{"formula": "amorphous InGaZnO₄ generated with a cooling rate of 270 K/ps", "case": "In atom (bonded to 6 O at 2.11 to 2.39 Å), no defects, quench #3", "xc": "HSE06 on r2SCAN geometries", "remark": "such values missed their lab check, which had only other elements; a learned potential made the glass", "quadrupole coupling C_Q of ¹¹⁵In [MHz]": -239}